Computed values

| compound | space group | theory | formation energy per atom [eV atom⁻¹] | observed |
|---|---|---|---|---|
| monoclinic cerium disulfide | - | DFT (r2SCAN) | -2.06 | CeS2 (phase not stated): formation enthalpy = -2.1357 eV/atom (298 K) |
| Bi2CaTh | P4/mmm | DFT (r2SCAN) | -0.93 | - |
| BiGaHg2 | I-42d | r2SCAN+rVV10 | 0.10 | - |
| InRe3S8W3 | R3 | r2SCAN+rVV10 | -0.60 | - |